an extra Sn atom in amorphous SiBCN with 8% H, charge +2, Fermi level at mid-gap, mean over cells' lowest sites; PBEsol on r²SCAN geometries (remark: not checked against measurements; the glass is a bond-switching model; the guest binds to a flaw of the glass in some cells; the glass settled further in some cells); formation energy in the Sn-rich limit (bulk Sn reference) 1.48 eV; E$_{sol}$ vs. isolated Sn atom -2.09 eV